Simulation summary

Compound  Space group  System  Method  Binding energy per atom relative to free atoms [eV/atom]  measured
B2 AuY  -  -  DFT (r2SCAN)  4.68  -
fluorite CdF2  Fm-3m  -  DFT (r2SCAN)  3.44  cohesive energy = 229.8 kcal/mol, or 3.322 eV per atom
orthorhombic FeSO4  Pnma, #62  -  DFT (r2SCAN)  4.61  -
braunite (Mn7SiO12)  -  -  r2SCAN+rVV10  5.45  -
triclinic FeGeO6H6  P1, #1  -  r2SCAN+rVV10  4.17  -
srebrodolskite (Fe2Ca2O5)  -  -  r2SCAN+rVV10  5.64  -
cubic double perovskite TaYbBa2O6  -  -  r2SCAN+rVV10  6.67  -
LiF  -  -  DFT (r2SCAN)  4.39  cohesive energy = 4.35 eV per atom (single crystal)
tetragonal Co2B  I4/mcm, #140  at the r2SCAN geometry  RPA  4.82  -
chalcopyrite FeAgSe2  -  -  DFT (r2SCAN)  3.47  -
cubic SrTiO3  Pm-3m  -  DFT (r2SCAN)  6.44  -
cubic Os2CsO6  Fd-3m, #227  -  DFT (r2SCAN)  5.13  -